First-principles data

With DD-PBE0 on HSE06 geometries, we obtain for nitrogen-site carbon adjacent to nitrogen-site carbon in cubic BN [F-43m] (charge +1, spin 1/2, about C2v symmetry, nucleus: N with 4 B at 1.54 to 1.57 Å, 2.43 Å from the atom with the most spin, mean of 2 alike) an isotropic ¹⁴N hyperfine coupling a of 10.6 MHz, an axial ¹⁴N hyperfine coupling b (A∥ = a + 2b) of 4.51 MHz, a quadrupole coupling eQVzz/h of ¹⁴N of 0.27 MHz and a net spin on the atom (in its Voronoi cell) of 0.076 electrons. With r2SCAN+rVV10, we obtain for the band of the O-H stretch of hydrogen-bonded OH bonded to two Hf (the higher in wavenumber of 2 such; one mode per cell) at the reacting site before the step O-H* + O-HfCl3* → (O)2HfCl2* + HCl (earlier: HfCl4 binds at O-H and loses Cl as HCl; one surface proton had also moved) on OH-terminated monoclinic HfO2(001) (7.6 bridging OH nm⁻²) (1.1 nm² cell) (remark: such values missed their lab check in r2SCAN+rVV10) a harmonic wavenumber of 3553 cm-1 and a harmonic wavenumber with D in place of H of 2585 cm-1. With harmonic transition-state theory on RPBE//rev-vdW-DF2, we obtain for the bond-breaking step MoO2F2* → MoO2F* + F* on fluorine-precovered molybdenum (110), 10.7 F nm⁻² (1.12 nm² cell) (remark: the layer has a lower arrangement that the search missed; the saddle has no imaginary mode on a rigid slab; the layer rearranges into a higher form than its reference, and a lower one may exist; an earlier saddle may be higher; may be too fast, as any rise to the separated fragments isn't counted) a log10 of the reaction probability per collision from the gas (300 °C, if the layer doesn't block it) of 0.0. With HISS, we obtain for an interstitially incorporated O2 molecule in amorphous indium-gallium oxide (In:Ga molar ratio of 1:5) (at a site beside a void where it rests at charge 0 as a triplet O2 molecule, with O bonded to no metal, and O bonded to no metal, Fermi level at the conduction band minimum, against O2 gas) (remark: a learned potential made the glass; not checked against measurements, and a related check on crystals missed; without dispersion; one site in one model) a formation energy (charge 0) of 0.63 eV, a formation energy (charge -1) of -1.03 eV and a formation energy (charge -2) of -2.02 eV. Calculations on the aqueous cleavage of the Si-P bond of SiF3-PH2 (a cluster model of phosphorus-doped silicon) by OH⁻ (3 further explicit waters, etchant at 1 mol/L, associative path) with ωB97M-V/SMD//B3LYP-D4 (remark: this method missed its lab check) yield an electronic energy of the reactant complex relative to the separated reactants of -20.2 kJ/mol, an electronic energy of the first intermediate relative to the separated reactants (adduct) of -146.0 kJ/mol, an electronic energy of the second transition state relative to the separated reactants (Si-P breaks) of -78.6 kJ/mol, an electronic energy of the second intermediate relative to the separated reactants (with the bond broken and a new group on the center) of -83.7 kJ/mol, an electronic energy of the third transition state relative to the separated reactants (H transfer) of -82.2 kJ/mol and an electronic energy of the product complex relative to the separated reactants of -225.1 kJ/mol. With ωB97X-D3(BJ), we obtain for gaseous WCl5(OSiMe3)⁺ (doublet, cation of: pentachloro(trimethylsiloxo)tungsten) (remark: the ion is at best metastable) a largest Cl-W-O angle of 158 degrees. Calculations on nitrogen-site oxygen adjacent to gallium-site beryllium in hexagonal GaN (in its lowest form at each charge) with hybrid DFT (HSE06) (remark: not checked against measurements) yield a lowest principal value of the elastic dipole (positive if it expands the crystal) (charge 0) of -9.5 eV, a middle principal value of the elastic dipole (positive if it expands the crystal) (charge 0) of -9.5 eV and a highest principal value of the elastic dipole (positive if it expands the crystal) (charge 0) of -3.0 eV. Calculations on oxygen-site nitrogen adjacent to oxygen-site nitrogen in hexagonal La2O3 [P-3m1] (charge +1, spin 1/2, on the O site with 6 La at a mean 2.73 Å and the O site with 4 La at a mean 2.39 Å, about Cs symmetry, nucleus: La with 2 N at 2.34 to 2.70 Å and 5 O at 2.35 to 3.01 Å, 2.7 Å from the atom with the most spin, mean of 2 alike) with hybrid DFT (HSE06) (remark: this charge is never the stable one; the isotropic part lacks core polarization) yield an isotropic ¹³⁹La hyperfine coupling a of -2.59 MHz and an axial ¹³⁹La hyperfine coupling b (A∥ = a + 2b) of 4.71 MHz. Calculations on Os on Al's site in α-Al2O3 [R-3c] (charge -2, spin 1/2, about C1 symmetry, nucleus: Os with 6 O at 2.08 to 2.39 Å, part of the defect and with the most spin) with DD-PBE0 on HSE06 geometries (remark: transition-metal guests' couplings missed their lab check; this charge is never the stable one; the orbital term is left out, and may be large; the isotropic part lacks core polarization) yield an axial ¹⁸⁹Os hyperfine coupling b (A∥ = a + 2b) of 49.1 MHz. With HSE06 on r2SCAN geometries, we obtain for an In atom (bonded to 5 O; 3.30 Å from the defect) at interstitial H (charge -1; as a hydroxyl; nearest metals In at 2.6 Å, In at 2.7 Å, In at 2.8 Å, Zn at 3.2 Å and In at 3.2 Å) in amorphous phase of In-Ga-Zn-O with 4:1:1 cation stoichiometry (remark: such values missed their lab check, which had only other elements; a learned potential made the glass; it may ionize in a larger cell; metals trap two of the electrons, and in HSE06 such forms are almost never as stable as charge +1) a quadrupole coupling C_Q of ¹¹⁵In of 344 MHz. Calculations on InSb (F-43m) with Sn replacing 1.56% of the In atoms (2.3×10²⁰ cm⁻³) (periodic array of neutral dopants, at the undoped r2SCAN+rVV10 lattice, no spin-orbit coupling) with TASK on r2SCAN geometries (remark: not checked against measurements; the sampled k-points may miss some valleys) yield a Fermi level above the conduction band edge of 0.924 eV. With hybrid DFT (HSE06), we obtain for a phosphorus vacancy in zinc blende GaP [F-43m] (net spin 0 μB at charge +1 and 1 μB at charge 0) (remark: one charge is never the lowest (negative U); such values missed their lab check) a relaxation energy (charge +1, from the geometry of charge 0) of 0.48 eV, a Huang Rhys factor (charge +1, from the geometry of charge 0) of 37, an effective phonon energy (charge +1, along the +1/0 configuration coordinate) of 12 meV, a relaxation energy (charge 0, from the geometry of charge +1) of 0.36 eV, a Huang Rhys factor (charge 0, from the geometry of charge +1) of 31 and an effective phonon energy (charge 0, along the +1/0 configuration coordinate) of 11 meV.